Simulation summary

1. As1 Ni1 Ta2(012) in P2₁/m, #11, no spin: PBEsol surface energy 2.03 J/m²
2. Ag2 Ge1 Hg1 S2 Se2 in C2, #5: r2SCAN+rVV10 bulk modulus 41 GPa
3. Cu3 In1 Te4 in P4̄m2, #115: HSE06 calculated band gap 0.00 eV
4. Al3 Ca3 N5 in P1̄, #2, compare: mixture: RPBE volume in RPBE 13.85 Å³ per atom, formation energy in RPBE -1.007 eV per atom
5. Ga1 Na1 Te4 Zn2 in I4̄2m, #121: AMSET without the carriers' screening of phonons (r2SCAN's bands fitted to HSE06's, with spin-orbit coupling) mobility with 10¹⁹ holes per cm³ at 300 K by AMSET 24 cm²/(V s)
6. Bi1 Pt1 Sb1(100) in P2₁3, #198: r2SCAN surface energy 0.69 J/m²
7. chalcopyrite CuInTe₂, temperature: 300: HSE06 lattice thermal conductivity along c at 300 K by the Boltzmann equation in HSE06 7.01 W/(m K); vs experiment: thermal conductivity 4.9 W/(m K) (chalcopyrite, 300 K)
8. Hf1 Mo1 O4 in P2/c, #13: r2SCAN, with HSE06's ε∞ static dielectric constant 27.2
9. LaScCd in P4/nmm: r2SCAN formation energy -0.20 eV per atom
10. Al7 Er1 Fe5 in Imm2, #44: r2SCAN+DMFT at 600 K with a fixed double counting resistivity's change with a tenth of the assumed scattering rate 9 %, paramagnet's power factor at 600 K by DMFT 0.2 μW/(cm K²), paramagnet's electronic thermal conductivity at 600 K by DMFT 10.3 W/(m K)
11. B2 ScAl(210): r2SCAN+rVV10 work function 3.69 eV
12. CaLaN4 in I41/amd: r2SCAN volume 13.7 Å³ per atom
13. Cl1 S1 Sr1(201̄) in C2/m, #12: r2SCAN+U ionization energy 5.61 eV
14. Ag2 Ba1 Si1 Te4 in I222, #23: r2SCAN+rVV10 volume 31.5 Å³ per atom
15. LaVO4 in P21/c: HSE06 calculated least direct gap 5.25 eV
16. Rh13Pt3 in Amm2: r2SCAN, for the best-conducting or the mean polarisation energy of the lowest plasmon for the best-conducting or the mean polarisation 8.74 eV
17. Pa2Os6B in Fm-3m: r2SCAN magnetic moment 0.00 μB per atom
18. Hf3 Sc1 in P6₃/mmc, #194: isotropic Eliashberg theory in r2SCAN superconducting temperature by isotropic Eliashberg theory in r2SCAN 0.0 K
19. Zn3MnSe4 in P-43m: r2SCAN free path beyond which half of the heat is carried at 300 K by the Boltzmann equation in r2SCAN 148.8 nm, share of the heat-carrying phonons' scattering that is by four-phonon collisions at 300 K by the Boltzmann equation in r2SCAN 16.5 %
20. σ-Ta₂Al(221): r2SCAN surface energy 2.62 J/m²
21. Ba2 H10 Mg3 in C2/m, #12: r2SCAN with independent particles and HSE06's gap, at 589 nm birefringence at 589 nm, if that lies below the direct gap 0.018, refractive index at 589 nm, if that lies below the direct gap 2.03
22. F1 Nb1 O4 Zr1 in Pmma, #51: HSE06 magnetic moment 0.00 μB per atom
23. C3 N6 Sc2 in R3̄c, #167: r2SCAN lattice thermal conductivity along a at 300 K by the Boltzmann equation in r2SCAN 4.06 W/(m K), lattice thermal conductivity along b at 300 K by the Boltzmann equation in r2SCAN 4.06 W/(m K), lattice thermal conductivity along c at 300 K by the Boltzmann equation in r2SCAN 6.68 W/(m K), free path beyond which half of the heat is carried at 300 K by the Boltzmann equation in r2SCAN 15.7 nm, mean lattice thermal conductivity with one isotope of each element at 300 K by the Boltzmann equation in r2SCAN 4.94 W/(m K), share of the heat-carrying phonons' scattering that is by four-phonon collisions at 300 K by the Boltzmann equation in r2SCAN 36.5 %
24. C2 K2 Pd1 in P3̄m1, #164: a calculation of effective masses (r2SCAN on HSE06's structure, without spin-orbit coupling) (remark: or more) hole mass in the heaviest direction 50 mₑ